Computed values

Crystal	Symmetry	System	measured	Functional	Theoretical lowest direct band-gap energy E_dir [eV]
BaTiV2O8	P-3m1	-	-	GW (G₀W₀@r2SCAN)	4.276
Sc2Se3	P21/m	(010) surface, 5.7 Å film	bulk Sc2Se3 (Fddd): band gap = 2.13 eV	hybrid DFT (HSE06)	2.095
Ba2Y2O5 (010)	C2/m	4.3 Å thick film	-	hybrid DFT (HSE06)	3.688
Ca2Cu2PAs (11-20)	P-6m2	4.1 Å thick film	-	DFT (r2SCAN)	1.220